Computed values

With DFT-PBE, we obtain for Co$_{5}$Ir$_{3}$P$_{4}$ (space group P$\bar{4}$2m) a formation energy of -0.47 eV/atom.
Calculations on a neutral O vacancy in CaV2O6 (space group C2/m) (O-rich) with DFT-r2SCAN yield a formation energy of 4.14 eV.
With DFT-r2SCAN, we obtain for PtAg$_{2}$ (space group P$\bar{3}$m1) a magnetic moment of 0.00 μB/atom.
Calculations on Mo$_{5}$SiSb$_{2}$ (space group I4/mcm) with DFT-r2SCAN yield a formation energy of 0.09 eV/atom.
Calculations on GdRuC (space group P$\bar{6}$m2) with DFT-r2SCAN yield a magnetic moment of 2.50 μB/atom.
Calculations on HF + CF₃COOH (T = 255 °C, p = 7000 Pa) with PBE-D3 (remark: the pressure is the additive's, beside 1,000 Pa of HF) yield a helper's saddle energy on nitride of -0.64 eV, a helper's share of the nitride's rate of 0.89, a helper's saddle energy on oxide of 0.03 eV, a log10 of the nitride's etch rate in nm/min of 0.44 and a log10 of the selectivity for nitride of 3.82.
Calculations on UMgAl$_{3}$ (space group Cmmm) with DFT-r2SCAN yield a largest atomic moment of 2.38 μB, a magnetisation of 0.00 T, a size of the spin polarisation at Fermi level of 0.0 % and a lead of parallel spins over the best other order of -101.5 meV per magnetic atom.
Calculations on ATO-type GaPO4 with Sn and a proton with the DFT code (rVV10) yield a binding of NH3 of 112 kJ/mol, a binding of H2O of 89.6 kJ/mol, a density of 2.99 g/cm³ and a largest sphere that passes of 3.8 Å.
Calculations on Na3O(N3) (space group I4/mcm) with DFT-r2SCAN yield a calculated band gap of 2.48 eV.
With DFT-r2SCAN, we obtain for AgCuZnI$_{4}$ (space group I$\bar{4}$) a volume of 33.8 Å³/atom.
With DFT-r2SCAN, we obtain for a (2 1 1) slab of B2 ScAu a surface energy of 1.31 J/m2.
Calculations on CdThV$_{2}$O$_{8}$ (space group I$\bar{4}$m2) with r2SCAN+rVV10 yield a formation energy of -2.84 eV/atom.